| Formula | Case | Functional | Lowest Wiberg bond order from Ti to F | Highest Wiberg bond order from Ti to F | Wiberg bond order from Ti to water |
|---|---|---|---|---|---|
| aqueous [TiF4(H2O)2] | octahedral, singlet | ωB97M-V/SMD//B3LYP-D4 with no outer waters | 0.74 | 0.83 | 0.29 |